Computed values

Within rMS-RPBEl, Ba3 Sr1 in Fm-3m is found to have a formation energy per atom of 0.01 eV/atom.
Within GGA-PBEsol, As1 Ir1 Sr1 in P63/mmc is found to have a N(E) within ~0.2 eV of E_F of 0.778 states/eV per atom, a direction-averaged Drude plasma frequency of 4.976 eV, an in-plane Drude plasma frequency of 5.938 eV, an intraband plasma frequency ω_p (E ∥ c) of 1.936 eV, a direction-averaged ρλ of 12.07 10⁻¹⁶ Ω m² and a basal-plane ρλ of 8.696 10⁻¹⁶ Ω m².
Within r²SCAN, Mg4 S4 Te1 Zn1 in Imm2 is found to have a formation energy per atom of -1.37 eV/atom.
Within r²SCAN, Ta2 W1 Zr1 in P4/mmm is found to have a 300 K lattice-scattering resistivity in the basal plane of 33.10 micro-ohm cm, a ρ_ph(300 K) along c of 58.91 micro-ohm cm, a total EPC strength λ of 1.511 and a mean free path l_e of conduction electrons at room temperature of 2.078 nm.
Within r²SCAN, Co4Pd3Pt in I4/mmm is found to have a N(E) within ~0.4 eV of E_F of 0.857 states/eV per atom, a spin polarisation near the Fermi level of -68.90 %, a highest Gamma-point phonon wavenumber of the calculated cell of 256.0 cm-1 and a largest atomic spin magnetic moment of 2.202 Bohr magnetons.
Ba1 In2 Sr1 Zn2 in P-3m1 was studied in r²SCAN+SOC, where its formation energy per atom equals -0.43 eV/atom.
Within HSE, InAsSnS in R3m is found to have a calculated band gap E_g of 0.00 eV.
H1 Na1 Te1 Zn1 in R-3m was studied in rev-vdW-DF2 (remark: doubtful), where its average electron effective mass equals 0.30 mₑ.
Within r²SCAN, P1 Pd1 Y1 in P63/mmc (+3% biaxial strain in the (0001) plane) (remark: without LO-TO splitting) is found to have a highest phonon wavenumber at q = 0 (without LO–TO splitting) of 264 cm-1.
Within r²SCAN, Sc6TaVO2 in Fm-3m is found to have a formation energy per atom of -1.19 eV/atom.
hexagonal VSi2 was studied in r²SCAN-L, where its N(E) within ~0.4 eV of E_F equals 0.460 states/eV per atom.
Fe1 Mn2 in C2/c was studied in GGA-PBEsol, where its average volume per atom equals 10.1 Å³/atom.
Fe3 Si1 in Fm-3m (-2.4% uniaxial strain along [001]) was studied in HISS (remark: doubtful; without LO-TO splitting), where its highest phonon wavenumber at q = 0 (without LO–TO splitting) equals 325 cm-1.
W2 Zr3 in I4/mmm (on the lattice of Ta3W2) was studied in GGA-PBEsol, where its lowest optical phonon frequency at Γ (imaginary shown as negative) equals 69.99 cm-1.
V5Pd in Cmmm (-0.75% uniaxial strain along [001]) was studied in r²SCAN, where its N(E) within ~0.2 eV of E_F equals 0.847 states/eV per atom, its energy relative to the unstrained structure equals 0.431 meV per atom and its uniaxial stress (tension positive) equals -1.582 GPa.
CuAuSn in I4/mmm (+1.5% biaxial strain in the (001) plane, other dimensions held) was studied in r²SCAN, where its N(E) within ~0.2 eV of E_F equals 0.294 states/eV per atom, its energy relative to the unstrained structure equals 4.885 meV per atom and its average in-plane stress (tensile positive) equals 2.745 GPa.